Task: estimate the DFT-PBEsol result for the band of the symmetric Mo-O stretch of O bonded to Mo (one mode per cell) at the reacting site after the step Ge-H* + MoO2Cl2 → Ge-MoO2Cl* + HCl on Ge(111), with one H on each top Ge atom (1.2 nm² cell) (remark: the product may have lower forms).
Answer: mean internuclear distance r of the bonds taking part in the stretch 1.691 angstrom

Q: What does DFT (r2SCAN) give for an O atom (bonded to 1 In, 1 Ga and 2 Zn; 2.68 Å from the defect) at an O vacancy holding one H (charge -1; as H on metal; the missing O was bonded to 2 In and 2 Zn; nearest metals Zn at 1.8 Å, In at 1.9 Å, In at 1.9 Å, Zn at 2.5 Å and Zn at 3.1 Å) in amorphous In-Ga-Zn oxide (In:Ga:Zn = 5:1:6) (remark: such values missed their lab check; a learned potential made the glass; the structure isn't a minimum in HSE06; metals trap two of the electrons, and in HSE06 such forms are almost never as stable as charge +1)?
A: The ¹⁷O quadrupolar coupling constant C_Q is 2.21 MHz and the quadrupolar asymmetry parameter ηQ is 0.23.

Task: estimate the hybrid DFT (HSE06) result for interstitial H near the interface of Si3N4 on Si(111) (0.9 Å into the amorphous Si3N4 from interface 1, bonded to 1 N at charge +1, bonded to 1 N at charge -1) (remark: one site in one model; the H stays a proton, with its electrons on the stack's own atoms).
Answer: spin-only total magnetic moment of the supercell, charge state -1 0.00 μ_B, shortest bond length of the H atom, to N, charge state -1 1.018 angstrom and IAO charge of the H atom, charge state -1 0.30 e

Q: What does optB88-vdW on rev-vdW-DF2 geometries give for an ordered monolayer of the aminosilane C15H33NSi (O-H* + R-SiMe2(NMe2) → O-SiMe2R* + HNMe2, R = undec-10-enyl) on hydroxyl-terminated α-Al2O3(0001) (bridging OH, 15.3 nm⁻²) (remark: not checked against measurements; a small difference, which magnifies errors)?
A: The energy change per molecule added on taking the packing density from 2.04 to 2.56 per nm² (negative if energy is released) is -1.1 eV and the energy change per molecule added on taking the packing density from 2.56 to 3.41 per nm² (negative if energy is released) is 2.1 eV.

Task: estimate the TASK result for C on Hf's site near the interface of monoclinic HfO2(001) on amorphous SiO2 (0.4 Å into the monoclinic HfO2 layer from interface 2, 7-fold coordinated by O) (remark: one site in one model; includes a wider rearrangement of the stack; the same calculation in HSE06 missed its lab check).
Answer: effective correlation energy U for defect charge q = 0 4.83 eV

Q: What does rev-vdW-DF2 give for NH2NH adsorbed on Ru(0001) precovered with 1.3 chd per nm² (1.59 nm² cell, chd: 1,3-cyclohexadiene) (remark: this method missed its lab check on clean surfaces; the search may have missed a lower arrangement of the layer)?
A: The formation energy relative to NH3(g) and H2(g) is 0.29 eV.

Q: What does r2SCAN+rVV10 give for the etch step (*O)Si(OH)3 + H2O(g) → *OH + Si(OH)4(g) (H2O breaking the last Si-O back bond, with a neighbouring group of the surface as the proton's relay; once the site has reacted with 2 H2O) on α-quartz SiO2(10-10) with 7.6 vicinal silanols per nm² (1.31 nm² cell)?
A: The E_HOMO − E_vac of the slab before reaction is -8.03 eV, the energy of the lowest unoccupied state of the initial slab, referenced to vacuum is -1.66 eV and the dipole change Δμ per cell along the outward surface normal (TS minus starting surface) is -0.37 e Å.

Task: estimate the r2SCAN with semicore states result for an In atom (bonded to 6 O at 2.10 to 2.34 Å) in amorphous oxide of In and Zn in the atomic ratio 5:1 (defect-free quenched configuration #5) (remark: such values missed their lab check, which had only other elements; a learned potential made the glass).
Answer: indium-115 quadrupolar coupling C_Q -106 MHz

Task: estimate the r2SCAN+rVV10 result for the band of the bend of OH bonded to three Mo (the higher in wavenumber of 2 such; one mode per cell) at the reacting site before the step OH* → O* + H* (earlier: OH is adsorbed alone) on clean Mo(110) surface (lateral cell size 1.1 nm²) (remark: not checked against measurements).
Answer: IR band intensity per simulation cell (electric field along the surface normal) 0.0 km/mol

Q: What does optB88-vdW on rev-vdW-DF2 geometries give for an ordered monolayer of the phosphonic acid C6H6F9O3P (R-PO(OH)2 → RPO3H* + H*, R = 1H,1H,2H,2H-perfluorohexyl, H* on a surface anion) on clean TiO2 anatase (101) (2.07 molecules/nm², 2 per cell) (remark: not checked against measurements)?
A: The reaction energy per molecule relative to the uncoated surface and gas-phase molecules (negative = favorable) is -2.97 eV.

Task: estimate the DFT (r2SCAN) result for an α-In2Se3-type monolayer of AlInSSe2 (Se-Al-S-In-Se from the bottom) (the polar form is the one with its fourfold metal below, in the reversed form with its fourfold metal above, on the polar form's lattice) (remark: not checked against measurements).
Answer: VBM energy with the top-side vacuum level set to zero -5.393 eV and conduction band edge Ec relative to the vacuum level on the upper side -3.543 eV

Q: What does HSE06-D3(BJ) on r2SCAN+rVV10 geometries give for a bilayer of GaSe-type GaInS2 (S-In-Ga-S from the bottom) on PtSe2 in AbC CbbC stacking (anion positions in capital letters, lowest plane first, strained to remove the lattice mismatch) (remark: not checked against measurements)?
A: The electrostatic potential offset between vacuum plateaus (top minus bottom) is 443.1 mV.